Calculated properties

otherwise H-terminated Si(001)-(2×1) with rebonded SB steps, reaction B(CH3)3(g) → B(CH3)2* + CH3* (dissociative adsorption) at two neighbouring rebonded atoms at a step's foot (bare Si and bare Si), lateral cell area of 4.73 nm²
functional: transition-state theory on rev-vdW-DF2//r2SCAN+rVV10
remark: r2SCAN+rVV10 missed its lab check on barriers
log10(k/s⁻¹) from the adsorbed state at 800 °C: 11.3
log10(k/s⁻¹) from the adsorbed state at 1000 °C: 11.5

gaseous SiClBrI, name: bromochloroiodosilyl radical
functional: ωB97M-V//ωB97X-D3(BJ)
Si 3p AO contribution to the ionized MO (vertical ionization): 30 %
Si 3s AO contribution to the ionized MO (vertical ionization): 21 %
I 5p AO contribution to the ionized MO (vertical ionization): 20 %
Br 4p AO contribution to the ionized MO (vertical ionization): 14 %
Cl 3p AO contribution to the ionized MO (vertical ionization): 10 %
fraction of the vertically ionized orbital outside the occupied free-atom shells: 4 %